r²SCAN gives In2Te3 [Cc] a density ρ of 5.46 g/cm^3, an E_compound − E_competing phases of -6 meV/atom and a cohesive energy per atom of 2.78 eV atom⁻¹. In experiments on In2Te3 (F-43m), the density is 5.798 g/cm³ (X-ray) and the cohesive energy is 2.72 eV per atom (heats of formation).

r2SCAN+rVV10 gives SrZrPt2 [Pmmn] (NM calculation) a density ρ of 10.55 g/cm^3, a cohesive energy per atom of 5.95 eV atom⁻¹ and a Fermi-level density of states of 0.606 per eV per atom.

GGA-PBE gives LiReIr2 [P-6m2] a density ρ of 16.63 g/cm^3, an E_compound − E_competing phases of 54 meV/atom, a cohesive energy per atom of 6.20 eV atom⁻¹ and a Fermi-level density of states of 0.62 per eV per atom.

r²SCAN predicts that Os3IrB4 [P-6m2] has a density ρ of 16.09 g/cm^3, a cohesive energy per atom of 7.27 eV atom⁻¹ and a Fermi-level density of states of 0.25 per eV per atom.

r2SCAN+rVV10 gives α-CuGaO2 a density ρ of 6.33 g/cm^3, an E_compound − E_competing phases of -14 meV/atom and a cohesive energy per atom of 4.74 eV atom⁻¹. When CuGaO2 (R-3m) is measured, the density is 6.034 g/cm³ (X-ray).

r2SCAN+rVV10 gives KCuSc2Te4 [Cmcm] a density ρ of 5.19 g/cm^3, an E_compound − E_competing phases of 29 meV/atom and a cohesive energy per atom of 4.11 eV atom⁻¹.

r²SCAN gives Na2PO3 [C2/m] a density ρ of 2.65 g/cm^3, an E_compound − E_competing phases of 33 meV/atom and a cohesive energy per atom of 4.63 eV atom⁻¹.

r²SCAN predicts that Ba2BiInO6 [C2/m] has a density ρ of 7.61 g/cm^3, an E_compound − E_competing phases of -34 meV/atom and a cohesive energy per atom of 4.72 eV atom⁻¹.

r²SCAN predicts that Cu2RhSn [F-43m] has a density ρ of 10.06 g/cm^3, a cohesive energy per atom of 4.22 eV atom⁻¹ and a Fermi-level density of states of 0.413 per eV per atom.

r2SCAN+rVV10 predicts that Sr3Sn4Se7 [C2] has a density ρ of 5.23 g/cm^3, an E_compound − E_competing phases of 40 meV/atom and a cohesive energy per atom of 4.01 eV atom⁻¹.

r²SCAN gives Tl2SrTa2O7 [I4/mmm] a density ρ of 8.85 g/cm^3 and a cohesive energy per atom of 6.11 eV atom⁻¹.

r²SCAN predicts that ScInSi [Cmcm] has a density ρ of 5.16 g/cm^3, an E_compound − E_competing phases of 99 meV/atom, a cohesive energy per atom of 4.18 eV atom⁻¹ and a Fermi-level density of states of 0.54 per eV per atom.

r2SCAN+rVV10 gives KLaSiSe4 [P21] a density ρ of 4.31 g/cm^3, an E_compound − E_competing phases of -43 meV/atom and a cohesive energy per atom of 4.47 eV atom⁻¹.

r2SCAN+U gives Sr6Ni4Ga2O17 [Cc] (NM calculation) a density ρ of 5.53 g/cm^3.

GGA-PBEsol gives RhIr2Te2Se4 [C2/m] a density ρ of 9.66 g/cm^3 and a Fermi-level density of states of 0.25 per eV per atom.

r2SCAN+rVV10 predicts that Be9Te6Se2Br2 [P222] has a density ρ of 4.69 g/cm^3, an E_compound − E_competing phases of 29 meV/atom and a cohesive energy per atom of 3.71 eV atom⁻¹.

r²SCAN gives EuGd2O4Cl [I-4m2] a density ρ of 6.38 g/cm^3 and a cohesive energy per atom of 6.20 eV atom⁻¹.

r2SCAN+rVV10 gives shandite-type Pd3Tl2S2 a density ρ of 9.54 g/cm^3, an E_compound − E_competing phases of -29 meV/atom, a cohesive energy per atom of 3.88 eV atom⁻¹ and a Fermi-level density of states of 0.46 per eV per atom.

r²SCAN gives Re2Pd2Ag [P-3m1] a density ρ of 15.16 g/cm^3, an E_compound − E_competing phases of 43 meV/atom, a cohesive energy per atom of 5.25 eV atom⁻¹ and a Fermi-level density of states of 0.83 per eV per atom.

r2SCAN+rVV10 predicts that AcSBr [Pca21] has a density ρ of 5.83 g/cm^3, an E_compound − E_competing phases of 4 meV/atom and a cohesive energy per atom of 5.28 eV atom⁻¹.

r²SCAN gives LaCoSi3O9 [P-6c2] a density ρ of 4.18 g/cm^3, an E_compound − E_competing phases of 101 meV/atom and a cohesive energy per atom of 6.25 eV atom⁻¹.

r²SCAN gives Sc2Ir2Al [C2/c] a density ρ of 9.26 g/cm^3, an E_compound − E_competing phases of 101 meV/atom, a cohesive energy per atom of 6.16 eV atom⁻¹ and a Fermi-level density of states of 0.71 per eV per atom.

r²SCAN predicts that Li2CuP [P63/mmc] has a density ρ of 3.36 g/cm^3, a cohesive energy per atom of 3.25 eV atom⁻¹ and a Fermi-level density of states of 0.082 per eV per atom.

r²SCAN predicts that baddeleyite-type NbON [P21/c] has a density ρ of 6.35 g/cm^3, an E_compound − E_competing phases of -68 meV/atom and a cohesive energy per atom of 6.68 eV atom⁻¹.

r²SCAN gives YCuGe [P63/mmc] a density ρ of 6.51 g/cm^3, an E_compound − E_competing phases of -60 meV/atom, a cohesive energy per atom of 4.73 eV atom⁻¹ and a Fermi-level density of states of 0.31 per eV per atom.

r²SCAN gives ordered FeAs0.5P0.5 [P21/c] a density ρ of 7.18 g/cm^3, an E_compound − E_competing phases of 24 meV/atom, a cohesive energy per atom of 4.16 eV atom⁻¹ and a Fermi-level density of states of 0.11 per eV per atom.

r²SCAN predicts that LuPdAs [P-62m] has a density ρ of 10.73 g/cm^3, an E_compound − E_competing phases of 27 meV/atom, a cohesive energy per atom of 5.00 eV atom⁻¹ and a Fermi-level density of states of 0.11 per eV per atom.

GGA-PBE gives CsCl-type YTl [Pm-3m] a density ρ of 8.86 g/cm^3, an E_compound − E_competing phases of -19 meV/atom, a cohesive energy per atom of 3.48 eV atom⁻¹ and a Fermi-level density of states of 0.80 per eV per atom.

GGA-PBEsol gives Sr2MgGe2O7 [P-421m] a density ρ of 4.29 g/cm^3.

r2SCAN+rVV10 gives BaLuInTe4 [Pnma] a density ρ of 6.66 g/cm^3 and a cohesive energy per atom of 4.10 eV atom⁻¹.

r2SCAN+rVV10 gives RbCu2Si [P63/mmc] a density ρ of 4.44 g/cm^3, an E_compound − E_competing phases of 49 meV/atom, a cohesive energy per atom of 3.52 eV atom⁻¹ and a Fermi-level density of states of 0.46 per eV per atom.

rev-vdW-DF2 predicts that Pt3Bi4Te2 [P31m] has a density ρ of 11.58 g/cm^3, an E_compound − E_competing phases of 15 meV/atom and a Fermi-level density of states of 0.42 per eV per atom.